When Li2MnOSe in Pmma is calculated with a test of r2SCAN's magnetic order (no splitting calculated), the mean AM spin splitting at the HSE06 level is 0.000 eV.
We ran a study of an altermagnet's splitting in HSE06 (with r2SCAN+U's k-mesh correction) on NaFeF4 in P2_1/c and found that its mean AM spin splitting at the HSE06 level is 0.016 eV.
When brownmillerite La2Co2O5 is calculated with a study of an altermagnet's splitting in HSE06 (with r2SCAN+U's k-mesh correction) (remark: from a coarse k-mesh), the mean AM spin splitting at the HSE06 level is 0.013 eV.
We ran a study of an altermagnet's splitting in HSE06 (with r2SCAN's k-mesh correction) on LiAgMnTe2 in Fdd2 (remark: from a coarse k-mesh) and found that its mean AM spin splitting at the HSE06 level is 0.049 eV.
We ran a test of r2SCAN+U's magnetic order (no splitting calculated) on LiTiVO4 in Imma and found that its mean AM spin splitting at the HSE06 level is 0.000 eV.
We ran a study of an altermagnet's splitting in HSE06 (with r2SCAN's k-mesh correction) on LiOsO2F2 in P2_12_12 and found that its mean AM spin splitting at the HSE06 level is 0.145 eV.
We ran a test of r2SCAN's magnetic order (no splitting calculated) on Cs4IrO4 in C2/m and found that its mean AM spin splitting at the HSE06 level is 0.000 eV.
When KFeBr3 in Pnma is calculated with a study of an altermagnet's splitting in HSE06 (with r2SCAN+U+rVV10's k-mesh correction), the mean AM spin splitting at the HSE06 level is 0.005 eV.
When PbCrO3 in Pnma is calculated with a test of r2SCAN+U's magnetic order (no splitting calculated), the mean AM spin splitting at the HSE06 level is 0.000 eV.
When CoIBr in Cc is calculated with a study of an altermagnet's splitting in HSE06 (with r2SCAN+U+rVV10's k-mesh correction), the mean AM spin splitting at the HSE06 level is 0.069 eV.
We ran a test of r2SCAN+U's magnetic order (no splitting calculated) on LiCo2O4 in C2/c and found that its mean AM spin splitting at the HSE06 level is 0.000 eV.
When CaFeO2 in P-42_1m is calculated with a test of r2SCAN+U's magnetic order (no splitting calculated), the mean AM spin splitting at the HSE06 level is 0.000 eV.